DFT results

GeSiO4 (space group Pmmm)
functional: DFT-PBEsol
mean atomic volume: 8.6 A^3/atom

BaPI(0 1 0) surface (space group Cc), 10.2 Å slab
functional: revPBE+D3(BJ)
remark: doubtful: the cells may differ in a second way, such as a distortion that only some of them made, so their differences needn't come from the stated change
theoretical band-gap energy: 0.00 eV

GaTe (space group I4/mcm)
functional: DFT-PBE
ρ: 5.758 g/cm³
mean nearest-neighbour distance: 2.851 Å
a: 8.222 Å
unit-cell parameter c: 6.735 Å
mean Ga–neighbor distance (4 nearest neighbors): 3.046 Å
measured: GaTe (monoclinic, C2/m): density = 5.44 g/cm³

zinc-blende CdS (space group F-43m)
functional: PBE0@PBE
theoretical band-gap energy: 2.74 eV
measured: band gap = 2.48 eV (cubic)

TiGeO₄(0 1 0) surface (space group Cmmm), 16.3 Å slab
functional: DFT (r2SCAN)
electron affinity (EA): 6.60 eV

ordered RbCd₄As₂.₅P₀.₅ (space group Pm)
functional: DFT-PBE
mean atomic volume: 27.9 A^3/atom

ordered In₀.₅Ga₀.₅N(0 1 0) surface (space group Cm), 8.4 Å slab
functional: DFT-PBEsol
surface energy per unit area: 1.52 J m-2

cubic SrZrO3 (space group Pm-3m), V substituting for Zr, 1 in 8
functional: DFT-PBE
total spin moment ms of the cell: 1 μB
largest local magnetic moment (spin contribution): 0.769 μB